| Crystal | Symmetry | Case | Functional | Remark | Change in the work function from the clean surface's [eV] |
|---|---|---|---|---|---|
| Ru | P63/mmc | atomic bromine adsorbed on the (0001) surface, unreconstructed vicinal (01-19), close-packed A step (square microfacet), alternating A/B steps, avg. terrace width 10.5 Å, Br site: hcp (mid-terrace), coordination: 3 Ru (terrace), 1 Br/8.1 Å of step | DFT-PBEsol | converged only to about 0.04 eV | -0.13 |
| TiN | Fm-3m | atomic nitrogen adsorbed on the (100) surface, unreconstructed vicinal (501) surface, step along [010], 10.5 Å terraces, one N per 8.4 Å of step, N at mid-terrace bonded to 1 terrace N and 2 terrace Ti | DFT-PBEsol | converged only to about 0.04 eV | 0.42 |
| W | Im-3m | Ru impurity on the (110) surface, Ru incorporated in the step-edge row by replacing one W, Ru–Ru spacing 8.2 Å along the step, steps running along [1-11] between 11.6 Å terraces on non-reconstructed vicinal (5 4 -1) | DFT-PBEsol | converged only to about 0.04 eV | -0.01 |
| Al | Fm-3m | solute Ag on the (111) surface, unreconstructed, with the B step (close-packed, with a triangular microfacet), on the vicinal (332) surface with terraces 13.1 Å wide, one Ag per 8.5 Å of step, with Ag as an adatom on the terrace, in an fcc hollow | DFT-PBEsol | converged only to about 0.04 eV | -0.15 |